Crystal; Space group; Case; Method; Lowest Γ-point phonon frequency excluding acoustic modes (imaginary reported as negative) [cm⁻¹]
ordered GeSe0.5Te0.5; #160; -1.5% uniaxial strain along [1-100]; r2SCAN+rVV10; 51.92